## zinc blende ZnTe, +0.8% uniaxial strain along [111]
bond-order (force field) results
energy relative to the unstrained cell: 0.370 meV/atom
uniaxial stress, positive in tension: 0.543 GPa

## Sb2ScAlO6 (R3m)
r²SCAN+rVV10 results
formation energy: -2.4 eV per atom

## AlAsC2Nb4 (P-6m2, hexagonal)
DFT-PBEsol results
elastic constant C33: 306.4 GPa
elastic constant C44: 164.1 GPa
Poisson's ratio (Hill average): 0.241
longitudinal speed of sound in a polycrystal: 7.043 km/s
transverse speed of sound in a polycrystal: 4.116 km/s
elastic Debye temperature: 561.0 K

## ordered CrS1.5Se0.5 (P3m1, trigonal), at 4 GPa
r²SCAN+D3(BJ) results
volume: 16 Å³ per atom

## AgBa2CIr (P4/mmm, tetragonal)
SOGGA results
formation energy: 0.0 eV per atom

## ordered SrInP0.5As0.5 (P-6m2, hexagonal), on the lattice of Sr2Au2PAs
DFT-r2SCAN results
mean distance to the nearest neighbour: 2.801 Å
mean distance from the In site to its 3 nearest neighbours: 2.552 Å

## CdLiRbSSe (C2221, orthorhombic)
r²SCAN+D4 results
remark: doubtful: it includes the strain energy of another functional's geometry
formation energy: -1.2 eV per atom

## MgSrZn3 (I-4m2, tetragonal)
DFT-PBEsol results
bulk modulus: 47 GPa